FrFeS2 [#15] by r²SCAN+rVV10 -> minimum Fe–S interatomic distance 2.23 Å, minimum Fr–S interatomic distance 3.61 Å
RaPdO3 [#194] by r²SCAN -> m*_DOS (electrons) 4.2 m_e, conduction-band effective DOS at 300 K 2.2e+20 cm^-3, energy difference between the first and second conduction bands 0.10 eV, effective mass of holes 2.9 m_e, hole density-of-states effective mass 4.7 m_e, 300 K effective density of valence-band states N_V 2.6e+20 cm^-3
AuSn5As4 [#139] by r²SCAN -> imaginary part of the dielectric constant due to interband transitions at 3 eV 13, imaginary part of the dielectric constant due to interband transitions at 5 eV 3.0
Ba5SnGe2 [#140] by r²SCAN -> mean Ba Bader volume 34.2 Å³, mean Sn Bader volume 67.6 Å³, mean Ge Bader volume 41.5 Å³
C7H6FNO [#14] by r²SCAN+rVV10 -> pressure coefficient of the band gap dE_g/dP -214 meV/GPa, computed band-gap deformation potential dE_g/d ln V 2.40 eV, computed logarithmic volume derivative of the minimum direct bandgap 2.89 eV, modulus of hydrostatic compression 11.2 GPa
BaTa12S16 [#8] by r²SCAN -> DOS at E_F 0.092 per eV per atom
EuHfO3Cl [#12] by r²SCAN -> average partial charge on europium by Bader partitioning 2.10 e, average partial charge on hafnium by Bader partitioning 2.70 e, average partial charge on oxygen by Bader partitioning -1.34 e, average partial charge on chlorine by Bader partitioning -0.76 e
C18H18Bi2Br6S4 [#2] by r²SCAN+rVV10 -> mean Bi Bader volume 21.7 Å³, mean C Bader volume 10.9 Å³, mean H Bader volume 6.6 Å³, mean S Bader volume 22.0 Å³, mean Br Bader volume 38.8 Å³